Simulation summary

At the r2SCAN+U level, Fe9Ti7O24 (space group P1) shows an electron effective mass m_e* at 3° to [101] of 49 mₑ. At the r2SCAN+U level, monoclinic TiZr2NaF11 (space group No. 12) shows a m_e* at 3° from c of 1.8 mₑ and an electron effective mass m* along a direction tilted 3° from the reciprocal axis a* of 8.6 mₑ. According to r²SCAN, Rb2K3AtO6 (space group C2/m) has an electron effective mass at 9° from the normal to the ab plane of 0.69 mₑ, a b-axis electron effective mass of 0.85 mₑ and an electron effective mass m_e* at 9° from a of 0.88 mₑ. According to r2SCAN+U+rVV10, monoclinic CoCdTlCl5 (space group No. 15) has a m_e* at 5° from c of 5.4 mₑ, a b-axis electron effective mass of 11 mₑ and an electron effective mass m* along a direction tilted 5° from the reciprocal axis a* of 25 mₑ. At the r2SCAN+rVV10 level, tetragonal Sr4PS2Cl (space group No. 139) shows an in-plane (ab) electron effective mass of 0.37 mₑ and a c-axis electron effective mass of 0.53 mₑ. According to r²SCAN, triclinic CuAgF3 (space group No. 2) has an electron effective mass m* along a direction tilted 42° from the reciprocal axis a* of 3.5 mₑ, a conduction-band effective mass at 42° to the b direction of 13 mₑ and a c-axis electron effective mass of 16 mₑ. According to r²SCAN, GdFeO3-type RhBiO3 has an electron effective mass along a of 1.4 mₑ, a c-axis electron effective mass of 1.9 mₑ and a b-axis electron effective mass of 4.0 mₑ. According to r2SCAN+U, monoclinic RuFeO4 (space group No. 14) has an electron effective mass at 29° from the normal to the ab plane of 0.78 mₑ, a b-axis electron effective mass of 6.8 mₑ and an electron effective mass m_e* at 29° from a of 8.7 mₑ. According to r2SCAN+rVV10, monoclinic In3LaSe6 (space group No. 11) has an electron effective mass m_e* at 4° to [10−1] of 0.11 mₑ, a b-axis electron effective mass of 0.13 mₑ and an electron effective mass m_e* at 2° to [101] of 0.18 mₑ. According to r²SCAN, monoclinic AgNaF3 (space group No. 14) has an electron effective mass along a of 1.8 mₑ and a b-axis electron effective mass of 1.9 mₑ. According to r2SCAN+rVV10, orthorhombic SnSr2S4 (space group No. 62) has a c-axis electron effective mass of 0.53 mₑ, a b-axis electron effective mass of 0.56 mₑ and an electron effective mass along a of 0.99 mₑ. At the r2SCAN+rVV10 level, rhombohedral Bi2SrO4 (space group No. 166) shows an in-plane (ab) electron effective mass of 1.1 mₑ and a c-axis electron effective mass of 42 mₑ.